First-principles data

## GaP, Si–N defect pair (Si_Ga–N_P), q = 0, C3v
DFT-r2SCAN results
length of the N–Si bond at the defect center in a supercell of 64 lattice sites with single-k-point sampling: 1.837 angstrom
net integrated spin magnetization: 1 μB